Calculated properties

Formula & System & Functional & Remark & d33,eff of a clamped film along the film normal [pm/V] \\
\hline
Ca-doped wurtzite ZnO with Ca on 25% of cation sites & single-domain (0001) epitaxial film, +3% biaxial strain, alloy modeled by one Zn₃₆Ca₁₂O₄₈ SQS & DFT (PBEsol) & the same calculation in r2SCAN+rVV10 missed its lab check & 17.70 \\